{"compound": "Zr2Ta2Rh", "space_group": "I4/mmm", "method": "DFT-r2SCAN", "remark": "metallic, and in good metals electrons carry most of the heat", "κel at room temperature from the Wiedemann–Franz relation [W m-1 K-1]": 18, "bulk-to-shear modulus ratio": 2.85, "longitudinal elastic wave velocity (vl) [km/s]": 4.55, "shear-wave speed cs [km/s]": 2.22, "average acoustic velocity [km/s]": 2.50, "Debye characteristic temperature [K]": 280, "amorphous limit of the lattice thermal conductivity [W m-1 K-1]": 0.71}
{"compound": "La3ZrO", "space_group": "Pm-3m", "method": "r2SCAN+rVV10", "remark": "metallic, and in good metals electrons carry most of the heat", "electronic thermal conductivity at room temperature from the Wiedemann–Franz law (r2SCAN) [W m-1 K-1]": 13, "bulk-to-shear modulus ratio": 2.17, "longitudinal elastic wave velocity (vl) [km/s]": 3.99, "shear-wave speed cs [km/s]": 2.13, "average acoustic velocity [km/s]": 2.38, "Debye characteristic temperature [K]": 239, "amorphous limit of the lattice thermal conductivity [W m-1 K-1]": 0.52}
{"compound": "RhIr7", "space_group": "Fm-3m", "method": "DFT-r2SCAN", "remark": "metallic, and in good metals electrons carry most of the heat", "κel at room temperature from the Wiedemann–Franz relation [W m-1 K-1]": 130, "bulk-to-shear modulus ratio": 1.60, "longitudinal elastic wave velocity (vl) [km/s]": 5.62, "shear-wave speed cs [km/s]": 3.28, "average acoustic velocity [km/s]": 3.64, "Debye characteristic temperature [K]": 448, "amorphous limit of the lattice thermal conductivity [W m-1 K-1]": 1.2}
{"compound": "Sc3TaN4", "space_group": "Cmmm", "method": "DFT-r2SCAN", "remark": "metallic, and in good metals electrons carry most of the heat", "electronic thermal conductivity at room temperature from the Wiedemann–Franz law (PBEsol) [W m-1 K-1]": 47, "bulk-to-shear modulus ratio": 1.32, "longitudinal elastic wave velocity (vl) [km/s]": 8.43, "shear-wave speed cs [km/s]": 5.18, "average acoustic velocity [km/s]": 5.71, "Debye characteristic temperature [K]": 765, "amorphous limit of the lattice thermal conductivity [W m-1 K-1]": 2.1}